Simulation summary

A sheet of γ-PdCl2 [P21/c] (4 layers) was studied in r2SCAN+rVV10, where its ionization potential equals 6.61 eV.
Within DFT (r2SCAN), a (010)-oriented surface of CoAl2TeO8 [Cmmm] (thickness t = 9.5 Å) is found to have an ionization potential of 7.57 eV.